[PET-MAD-S 1.6 (machine-learned potential)] lanthanum sulfide (La2S3) (space group C2/m), (010) surface plane, 12.6-Å-thick slab: specific surface energy = 0.49 J m-2
[DFT-PBEsol] Ti2CoPd (space group P4/mmm), hafnium-for-titanium substitution, site fraction 1/16: density of electronic states g(E) within roughly 0.4 eV on either side of the Fermi level = 1.149 states/eV per atom, spin polarization P close to the Fermi level = 3.22 %, maximum local spin moment = 0.213 Bohr magnetons
[DFT (LDA)] Hf2ZrPd4Si4 (space group Immm) (remark: doubtful: it includes the strain energy of another functional's geometry): ΔEf = -0.95 eV/atom
[DFT-r2SCAN] HfNi7As2 (space group I4/mmm), (100) surface, 7.4 Å film: specific surface energy = 1.71 J m-2
[HISS] SrIr2Ge2 (space group I4/mmm): density of electronic states g(E) within roughly 0.4 eV on either side of the Fermi level = 0.201 states/eV per atom
[r²SCAN+D3(BJ)] demicheleite-(Cl) (bismuth sulfochloride), antimony-for-sulfur substitution, 12.5% Sb doping: a = 7.539 Å, b lattice parameter = 4.009 Å, lattice parameter c = 10.68 Å, ⟨d⟩ from the doped site to its 3 NNs = 3.008 Å, per-atom volume change ΔV/V0 = 4.433 %
[DFT-r2SCAN] iridium monoboride (IrB) (space group Cmcm), copper-for-iridium substitution, site fraction 1/16: energy of substitution = 2.48 eV
[SevenNet-l3i5 (machine-learned potential)] Ta3Al (space group Cmcm), (001) surface, 7.0 Å film: specific surface energy = 1.74 J m-2
[DFT-HSE06] Ni3Au2CuSn6 (space group P-3m1), neutral missing nickel atom (next to 2 Au and 6 Sn), 36-site supercell: density of electronic states g(E) within roughly 0.4 eV on either side of the Fermi level = 0.328 states/eV per atom
[DFT-r2SCAN] M-yttrium tantalate(110) surface (space group C2/c), 4.7-Å-thick slab: specific surface energy = 1.19 J m-2
[PBE0@PBE] ordered AgBr0.5I0.5 (space group P63mc), nanosheet, 2 monolayers (remark: doubtful): ionization potential (IP) = 7.21 eV
[DFT-HSE06] magnesium orthovanadate (Mg3V2O8) (space group Cmce): computed widest DOS gap near the Fermi level EF = 4.962 eV, computed energy gap between occupied and unoccupied states = 4.962 eV [experiment: optical gap = 3.85 eV (fundamental absorption boundary, optical absorption)]
[PET-MAD-S 1.6 (machine-learned potential)] LaRhC2 (space group P41), neutral missing rhodium atom, 32-atom simulation cell, with respect to the elemental phases: formation energy = 1.83 eV
[DFT-HSE06] In2AlPSb2 (space group I-4m2), Si substituting for Al, 1 in 5: computed widest DOS gap near the Fermi level EF = 0.594 eV, computed energy gap between occupied and unoccupied states = 0.000 eV
[DFT-HSE06] InAl2P2Sb (space group I-4m2), (100) surface, 8.2 Å film: computed band gap = 1.43 eV
[DFT-r2SCAN] Ta4CuGa (space group I422), nickel-for-copper substitution, site fraction 1/4: a = 6.250 Å, lattice parameter c = 5.005 Å, ⟨d⟩ from the doped site to its 10 NNs = 2.616 Å, per-atom volume change ΔV/V0 = -0.266 %